Calculated properties

An O atom (bonded to 3 In; to 4 In without the defect; 1.82 Å from the defect) at interstitial H (charge -1; as a hydroxyl; nearest metals In at 2.7 Å, In at 2.7 Å, In at 2.7 Å, In at 2.8 Å and Ga at 3.1 Å) in amorphous In-Ga-Zn oxide (In:Ga:Zn = 3:1:1) was studied in LAK on r2SCAN geometries (remark: such values missed their lab check; a learned potential made the glass; metals trap two of the electrons, and in HSE06 such forms are almost never as stable as charge +1; includes a lasting rearrangement of the glass), where its quadrupole coupling C_Q of ¹⁷O equals -2.45 MHz. Pt on Ti's site in tetragonal SrTiO3 in I4/mcm (charge +1, spin 1/2, about C1 symmetry, nucleus: O with 1 Pt at 1.93 Å, 1 Ti at 2.07 Å and 2 Sr at 2.65 to 2.68 Å, 1.93 Å from the atom with the most spin) was studied in r2SCAN on HSE06 geometries (remark: some of the distortion may be the host's own), where its quadrupole coupling eQVzz/h of ¹⁷O equals -6.69 MHz and its net spin on the atom (in its Voronoi cell) equals 0.143 electrons. the reaction ScCp2Cl* → Sc(cyclo[CCHCHCHCH])CpCl* + H* on Al/Sc-terminated Al3Sc(111) precovered with 15.3 Al per nm² (2.03 nm² of surface per periodic cell) was studied in rev-vdW-DF2 (remark: this method missed its lab check on clean surfaces' barriers; the surface itself rearranges), where its energy of the transition state relative to the gas-phase reactant equals -0.28 eV. Si–Si bond breaking by F⁻ attack on SiF3-Si(OH)3 in water (cluster model for Si) (associative pathway, 3 additional explicit waters, etchant concentration 1 mol/L) was studied in ωB97M-V/C-PCM//B3LYP-D4 (remark: this method missed its lab check), where its Gibbs energy barrier at 25 °C (largest rise from the reactants or any minimum reached first) equals 90.4 kJ/mol and its log10 of the Eyring rate per bond in s⁻¹ (25 °C, 1 mol/L of etchant) equals -3.0.